With r²SCAN, we obtain for Ag2F4InK (space group Pm, monoclinic) a lowest optical phonon at the zone centre (negative if imaginary) of 27.22 cm⁻¹.
Calculations on Fe3V (space group I4/mmm, tetragonal) with r²SCAN (remark: doubtful; without LO-TO splitting) yield a highest zone-center phonon frequency of 324 cm⁻¹.
Calculations on WMoC (space group P-3m1) with GGA-PBEsol yield a resistivity at 300 K of 16 μΩ cm.
Calculations on InO7Si2Y (space group C2, monoclinic) with r²SCAN yield a calculated band gap of 4.4 eV.
Calculations on LiNa3O4Sr2 (space group Cm, monoclinic) (+1% biaxial strain in the (100) plane) with r²SCAN yield a static dielectric constant of 13.
Calculations on fergusonite LuNbO4 (space group C2/c, monoclinic) (+1% biaxial strain in the (001) plane) with HSE yield a calculated band gap of 5.4 eV.
With GGA-PBEsol, we obtain for Cs2AlCl5 (space group I4mm) (remark: without LO-TO splitting) a highest zone-center phonon frequency of 440 cm⁻¹.
With r²SCAN, we obtain for FI3Li2V (space group Immm, orthorhombic) (remark: without LO-TO splitting) a highest zone-center phonon frequency of 450 cm⁻¹.
Calculations on CTaV (space group P31m, trigonal) with r2SCAN+SOC yield a formation energy of -0.6 eV per atom.
Calculations on NiPtTiZn (space group F222, orthorhombic) with r²SCAN yield a volume of 14 Å³ per atom.
With vdW-DF2, we obtain for GeMoSi3V (space group Cm, monoclinic) (+4.5% biaxial strain in the (100) plane) a density of states within about 0.2 eV of the Fermi level of 0.446 states/eV per atom, an energy relative to the unstrained cell of 48.92 meV/atom and a mean in-plane stress, positive in tension of 10.87 GPa.
With MACE-MPA-0 (machine-learned potential), we obtain for AlCuNiTa (space group F-43m, cubic) (remark: without LO-TO splitting) a highest zone-center phonon frequency of 283 cm⁻¹.
With BLYP, we obtain for BiInNi (space group F-43m, cubic) a volume of 24 Å³ per atom.
Calculations on AuCuRb2Te2 (space group C2/m, monoclinic) with PBEsol+D3(BJ) yield a volume of 34 Å³ per atom.
Calculations on GaIn3S3Te (space group Pm, monoclinic) with DFT-LDA (remark: doubtful: it relaxed to a cell whose proportions differ from the given one's by over 8%) yield a formation energy of -0.5 eV per atom.
With HSE, we obtain for Sn2GeSi (space group P3m1) a bulk modulus of 58 GPa.
With mBEEF, we obtain for Cu2MgSe2SiTe2 (space group C2, monoclinic) a calculated smallest direct gap of 1.309 eV.
Calculations on CdIn2SnO6 (space group R-3) with rMGGAC yield a calculated smallest direct gap of 1.870 eV.
With GGA-PBEsol, we obtain for SiC (space group Imm2) a lowest optical phonon at the zone centre (negative if imaginary) of 244.7 cm⁻¹.
With HSE, we obtain for AuHf (space group P4/nmm, tetragonal) (remark: without LO-TO splitting) a highest zone-center phonon frequency of 165 cm⁻¹.
With GGA-PBEsol, we obtain for AcK2ScSe4 (space group P2/m, monoclinic) a bulk modulus of 37 GPa.
With GGA-PBEsol, we obtain for Ge3La2Pt (space group Imm2, orthorhombic) (on the lattice of La2PtSi3) (remark: without LO-TO splitting) a highest zone-center phonon frequency of 282 cm⁻¹.
With SCAN+rVV10, we obtain for HfPbSe3Te (space group P3m1, trigonal) a volume of 28 Å³ per atom.
With rVV10, we obtain for Br3IO2Ru2 (space group P1, triclinic) (remark: doubtful: it relaxed to a cell whose proportions differ from the given one's by over 8%) a formation energy of -0.8 eV per atom.